Q: What does r²SCAN+rVV10 give for RhSiTe in Pbca?
A: The density ρ is 7.59 g/cm³, the signed distance to the hull of all other phases (positive above) is -2 meV/atom and the cohesive energy of the solid is 4.95 eV per atom.

Task: estimate the r²SCAN result for ThSc2CsTe2 in P4/mmm.
Answer: density ρ 6.42 g/cm³, signed distance to the hull of all other phases (positive above) 60 meV/atom, cohesive energy of the solid 4.15 eV per atom and density of states at the Fermi energy 0.65 per eV per atom

Task: estimate the r²SCAN+U+rVV10 result for CuCaSrO2I2 in P4nc.
Answer: density ρ 4.85 g/cm³ and signed distance to the hull of all other phases (positive above) 27 meV/atom

Q: What does vdW-DF-cx give for Pb2Hf2C in R-3m?
A: The density ρ is 12.75 g/cm³, the signed distance to the hull of all other phases (positive above) is 98 meV/atom and the density of states at the Fermi energy is 0.50 per eV per atom.

Task: estimate the r²SCAN result for Al5B8 in I4/mmm.
Answer: density ρ 2.85 g/cm³, signed distance to the hull of all other phases (positive above) 386 meV/atom, cohesive energy of the solid 4.86 eV per atom and density of states at the Fermi energy 0.18 per eV per atom

Task: estimate the r²SCAN+rVV10 result for In6Pd4RhLi5 in F-43m.
Answer: density ρ 7.88 g/cm³, signed distance to the hull of all other phases (positive above) 33 meV/atom, cohesive energy of the solid 3.49 eV per atom and density of states at the Fermi energy 0.42 per eV per atom

Q: What does r²SCAN give for Ga2Ni2Ge in P-3m1?
A: The density ρ is 7.99 g/cm³, the signed distance to the hull of all other phases (positive above) is 50 meV/atom, the cohesive energy of the solid is 4.06 eV per atom and the density of states at the Fermi energy is 0.27 per eV per atom.

Q: What does r²SCAN give for Bi2Hf3N2 in R-3m?
A: The density ρ is 12.42 g/cm³, the signed distance to the hull of all other phases (positive above) is 81 meV/atom, the cohesive energy of the solid is 5.84 eV per atom and the density of states at the Fermi energy is 0.31 per eV per atom.

Q: What does r²SCAN give for Mn5V3Si16 in C2/m?
A: The density ρ is 5.17 g/cm³, the signed distance to the hull of all other phases (positive above) is 38 meV/atom, the cohesive energy of the solid is 4.65 eV per atom and the density of states at the Fermi energy is 0.18 per eV per atom.

Q: What does r²SCAN give for PdSbO4 in I41md?
A: The density ρ is 6.99 g/cm³, the signed distance to the hull of all other phases (positive above) is -2 meV/atom, the cohesive energy of the solid is 4.05 eV per atom and the density of states at the Fermi energy is 0.12 per eV per atom.

Task: estimate the rev-vdW-DF2 result for InCa4O in Cmcm.
Answer: density ρ 3.21 g/cm³, signed distance to the hull of all other phases (positive above) 72 meV/atom and density of states at the Fermi energy 0.59 per eV per atom

Q: What does r²SCAN give for MgRhGa2 in Cmcm?
A: The density ρ is 7.01 g/cm³, the signed distance to the hull of all other phases (positive above) is 44 meV/atom, the cohesive energy of the solid is 3.74 eV per atom and the density of states at the Fermi energy is 0.34 per eV per atom.

Q: What does r²SCAN give for Al2Ru2CoTi in P3m1?
A: The density ρ is 7.67 g/cm³, the signed distance to the hull of all other phases (positive above) is 7 meV/atom, the cohesive energy of the solid is 5.60 eV per atom and the density of states at the Fermi energy is 0.36 per eV per atom.

Q: What does r²SCAN give for AlGa2Ni2Li2 in R-3m?
A: The density ρ is 5.63 g/cm³, the signed distance to the hull of all other phases (positive above) is 18 meV/atom, the cohesive energy of the solid is 3.55 eV per atom and the density of states at the Fermi energy is 0.30 per eV per atom.

Task: estimate the r²SCAN+rVV10 result for YTlTeSe in P2_1/m.
Answer: density ρ 6.63 g/cm³, signed distance to the hull of all other phases (positive above) -3 meV/atom and cohesive energy of the solid 4.39 eV per atom

Q: What does r²SCAN+rVV10 give for W3Be2P4N12 in Cmcm?
A: The density ρ is 7.03 g/cm³, the signed distance to the hull of all other phases (positive above) is -65 meV/atom and the cohesive energy of the solid is 5.86 eV per atom.

Q: What does r²SCAN give for W4TiC5 in P-6m2?
A: The density ρ is 13.62 g/cm³, the signed distance to the hull of all other phases (positive above) is 4 meV/atom, the cohesive energy of the solid is 7.82 eV per atom and the density of states at the Fermi energy is 0.13 per eV per atom.

Q: What does r²SCAN give for Ti2CO in I4_1/amd?
A: The density ρ is 5.16 g/cm³, the signed distance to the hull of all other phases (positive above) is 25 meV/atom, the cohesive energy of the solid is 6.89 eV per atom and the density of states at the Fermi energy is 0.38 per eV per atom.

Q: What does r²SCAN give for NaSi6N4 in Cc?
A: The density ρ is 2.75 g/cm³, the signed distance to the hull of all other phases (positive above) is 63 meV/atom and the cohesive energy of the solid is 5.19 eV per atom.

Q: What does r²SCAN give for AlSi4C4N in Cmc21?
A: The density ρ is 3.23 g/cm³, the signed distance to the hull of all other phases (positive above) is 27 meV/atom and the cohesive energy of the solid is 6.29 eV per atom.

Task: estimate the r²SCAN result for Ruddlesden-Popper Ti3Ca4O10.
Answer: density ρ 3.88 g/cm³, signed distance to the hull of all other phases (positive above) 7 meV/atom and cohesive energy of the solid 6.40 eV per atom

Task: estimate the r²SCAN result for Rb8Al8O17 in P1.
Answer: density ρ 3.81 g/cm³, signed distance to the hull of all other phases (positive above) 32 meV/atom and cohesive energy of the solid 5.19 eV per atom

Task: estimate the r²SCAN result for LaAlN2 in Pna21.
Answer: density ρ 5.35 g/cm³, signed distance to the hull of all other phases (positive above) 125 meV/atom and cohesive energy of the solid 5.75 eV per atom

Q: What does vdW-DF3-opt2 give for Cu7Cs2Sb2 in P321?
A: The density ρ is 5.74 g/cm³, the signed distance to the hull of all other phases (positive above) is 151 meV/atom and the density of states at the Fermi energy is 0.48 per eV per atom.

Q: What does r²SCAN give for Li2NaBO3 in Pmmn?
A: The density ρ is 2.40 g/cm³, the signed distance to the hull of all other phases (positive above) is 36 meV/atom and the cohesive energy of the solid is 5.00 eV per atom.
In experiments on Li2NaBO3 (P21/c), the density is 2.28 g/cm³ (single crystal, directly measured density).

Task: estimate the r²SCAN result for Al2Pd in Fm-3m.
Answer: density ρ 5.19 g/cm³, signed distance to the hull of all other phases (positive above) 38 meV/atom, cohesive energy of the solid 4.40 eV per atom and density of states at the Fermi energy 0.37 per eV per atom

Task: estimate the r²SCAN result for BiAuTe in P213.
Answer: density ρ 10.48 g/cm³, signed distance to the hull of all other phases (positive above) 70 meV/atom, cohesive energy of the solid 2.74 eV per atom and density of states at the Fermi energy 0.49 per eV per atom

Task: estimate the r²SCAN+rVV10 result for Sb16Se21S3 in P-1.
Answer: density ρ 5.58 g/cm³, signed distance to the hull of all other phases (positive above) 2 meV/atom and cohesive energy of the solid 3.06 eV per atom

Task: estimate the r²SCAN result for SnGeF6 in R-3 (no spin).
Answer: density ρ 4.11 g/cm³ and cohesive energy of the solid 4.00 eV per atom

Task: estimate the r²SCAN result for Hg9Rh12Ru3Pr4B8 in C2/m.
Answer: density ρ 10.99 g/cm³, signed distance to the hull of all other phases (positive above) 19 meV/atom and density of states at the Fermi energy 0.35 per eV per atom

Q: What does r²SCAN+rVV10 give for Li10PbHg5Sn4Te20 in I222?
A: The density ρ is 5.52 g/cm³, the signed distance to the hull of all other phases (positive above) is 31 meV/atom and the cohesive energy of the solid is 2.71 eV per atom.

Task: estimate the r²SCAN+U result for Co8PoO32S7 in Cmm2.
Answer: density ρ 4.25 g/cm³